[SevenNet-l3i5 (machine-learned potential)] Ta2Cr2TiC5 (space group I4/mmm): heat of formation = -0.31 eV atom⁻¹
[DFT (PBEsol)] ordered W0.5Mo1.5N (space group C2/m) (remark: doubtful: it includes the strain energy of another functional's geometry): heat of formation = -0.39 eV atom⁻¹
[PBE+U] LaNi3B4O12 (space group R32): heat of formation = -2.27 eV atom⁻¹
[PET-MAD-S 1.6 (machine-learned potential)] NaY2Zn8In (space group Pmm2): heat of formation = -0.29 eV atom⁻¹